We ran r²SCAN on boron subarsenide (B6As) and found that its shear elastic modulus is 184 GPa and its Young's modulus is 418 GPa.
We ran r2SCAN+rVV10 on trigonal Cd2MnTe3 (space group P3m1, trigonal) and found that its atomic volume is 33.4 Å3/atom.
We ran HSE06 on monoclinic YSb3Se6 (space group P2_1/m, monoclinic) and found that its theoretical smallest valence-to-conduction band separation at the same k-point is 1.07 eV.
When NbPtGe (space group Pnma) is calculated with r²SCAN, the E_form is -0.58 eV atom⁻¹.